DFT results

HSE run on Ta2AlC MAX phase (P63/mmc), Ni substituting for Al, 1 in 8 finished: DOS near E_F (about ±0.4 eV) = 0.310 states/eV per atom
r²SCAN run on Sr3NbTi2O9 (P-3m1) finished: DOS near E_F (about ±0.4 eV) = 0.190 states/eV per atom
HSE run on TaMo (I4/mmm), Nb(Ta) center (8-fold site), 1 in 16 finished: DOS near E_F (about ±0.4 eV) = 0.538 states/eV per atom
r²SCAN run on Cu3N (Pm-3m), Cr substituting for Cu, 8.33% Cr finished: calculated energy gap between occupied and unoccupied states = 0.000 eV
GGA-PBEsol run on Pd4NiCuSn2 (Pmmm), Zn(Ni) center, 1 in 4 finished: substitution energy E_sub = 0.3 eV
HSE run on KNCO (R3m), (11-20) surface, 10.4 Å film finished: calculated E_g = 5.5 eV
HSE run on TiPdCuIn (F-43m), Ti(Cu)[0] center, 32-atom cell finished: DOS near E_F (about ±0.4 eV) = 0.399 states/eV per atom
OFR2 run on La10Sn3Sb3 (P-62m) finished: DOS near E_F (about ±0.4 eV) = 1.039 states/eV per atom
r²SCAN run on face-centered cubic Co, In(Co) center, 1 in 27 finished: substitution energy E_sub = 1.2 eV
GGA-PBEsol run on ScPd14Ag (P4/mmm), neutral Pd vacancy (site 4 of 5), 32-atom cell, from the pure elements finished: formation energy = 1.4 eV
GGA-PBEsol run on In3Ga4Ge2 (P-62m) finished: atomic volume = 21 Å³ per atom
GGA-PBEsol run on TaMnCoAl (F-43m) finished: longitudinal sound velocity v_l (polycrystalline) = 6.188 km s⁻¹, isotropic aggregate V_S = 3.529 km s⁻¹, Debye temperature from elastic constants = 500.7 K